{"formula": "ditantalum silicide", "sg": "I4/mcm", "xc": "r²SCAN", "remark": "not checked against measurements", "bulk ballistic conductance per area at 300 K (along [100]) [×10¹⁵ S/m²]": 0.412}